DFT results

reaction Cu(CH3)* → Cu* + CH3* on Al-terminated θ-CuAl2(001) by optB88-vdW//rev-vdW-DF2 (remark: this method puts whole depositions too far uphill; the surface itself rearranges) => surface reaction energy ΔE, each adsorbate in its own cell -0.22 eV
amorphous InGaZnO4 of low density (5.53 g/cm³), O atom (bonded to 1 In, 1 Ga and 1 Zn; to 2 In, 1 Ga and 1 Zn without the defect; 2.95 Å from the defect) at an O vacancy (charge 0; the missing O was bonded to 1 In and 2 Ga; nearest metals Ga at 1.6 Å, In at 1.7 Å, Ga at 2.5 Å, Zn at 3.0 Å and Ga at 3.5 Å) by LAK on r2SCAN geometries (remark: such values missed their lab check; a learned potential made the glass) => ¹⁷O quadrupole coupling C_Q (eQV_zz/h) 3.33 MHz
elementary step cyclo[C(CHC)CH(O)CHCHCHCH]* + O* -> cyclo[C(CHC)CH(O)CCHCHCH]* + OH* on the Ru(10-15) surface by harmonic transition-state theory on r2SCAN+rVV10//rev-vdW-DF2 (remark: the same calculation in rev-vdW-DF2 missed its lab check on barriers) => log10 of the forward rate constant in site⁻¹ s⁻¹ at 200 °C and unit coverages -7.0, log10 of the forward rate constant in site⁻¹ s⁻¹ at 300 °C and unit coverages -3.5, log10 of the forward rate constant in site⁻¹ s⁻¹ at 400 °C and unit coverages -1.1, log10 kb (s⁻¹ per site, unit coverages) at 300 °C 3.2
amorphous Si3N4, surface groups: 4.3 NH2/nm² + 4.3 NH/nm², reaction N-[C4H8O]* + Hf(OtBu)4 → N-Hf(OtBu)3* + [C4H8O]OtBu* (Hf(OtBu)4 = tetrakis(tert-butoxo)hafnium) at a full inhibitor layer of butanal (bound by butanal → C4H8O*; 0.9 per nm²), 1.16 nm² cell by HSE06-D3(BJ)//r2SCAN+rVV10 (remark: not checked against measurements; a higher saddle may lie on the way; an unconfirmed saddle; its edge-sharing tetrahedra may be unusually reactive; one patch of a glass that a learned potential made; the slab has a lower form) => saddle-point energy relative to the isolated reactants 1.43 eV
B-substituted wurtzite Al0.67Sc0.33N (12.5% cation-site substitution), stress-free, one quasi-random Al26Sc16B6N48 cell, lowest unconstrained path found for polarization reversal in 48 formula units by HSE06 on r2SCAN+rVV10 geometries (remark: not checked against measurements) => transition-state energy for polarization switching, relative to the initial polar state 61.6 meV per formula unit
Rh interstitial in a-Ru80P20, relaxed from the largest voids, mean over sites by PBEsol on r2SCAN geometries (remark: not checked against measurements; a learned potential made the glass; some hops don't start from their lowest state; other atoms move most in some hops; some hops end in hardly any well) => formation energy of the saddle-point configuration of the lowest-barrier hop, with μ_Rh = E(bulk Rh) 1.54 eV
4H-SiC (P6_3mc), point defect Fe_i, net spin 2 μB at charge +2 and 3 μB at charge +1, in a metastable form at charge +2 by r²SCAN (remark: a lower electronic state was found; such energies were too low in their lab check) => vertical transition energy for radiative electron capture, initial charge state +2 2.14 eV, vertical photoionization energy for hole emission from charge state +2 0.46 eV
gas-phase reaction ZrBr4 + H2S → ZrBr3(SH) + HBr by r2SCAN-D4//PBE0-D3(BJ) (remark: not checked against measurements; the saddle lies below the separated products; the barrier from the reactants' complex may be much higher) => ΔH^‡ at 298 K for one step, referenced to isolated reactants 54.5 kJ mol⁻¹